* a-Si0.8Hf0.2O2/4H-SiC interface: dielectric-dependent PBE0 (remark: a learned potential made the glass) calculated band gap of the dielectric 8.96 eV
* a-Al0.8B0.2O0.33N0.78/GaN interface: dielectric-dependent PBE0 (remark: a learned potential made the glass) calculated band gap of the dielectric 4.78 eV
* a-GeO2/4H-SiC interface: dielectric-dependent PBE0 (remark: a learned potential made the glass) calculated band gap of the dielectric 6.64 eV